Computed values

Ag2CuFeO4 (P2/m) by r²SCAN+U => shortest Cu–O bond length 2.00 angstrom, shortest Fe–O bond length 2.02 angstrom, shortest Ag–O bond length 2.07 angstrom
nickel phosphide (NiP$_{3}$) (Im$\bar{3}$) by DFT (r2SCAN) => shortest P–P distance 2.22 angstrom, shortest Ni–P bond length 2.28 angstrom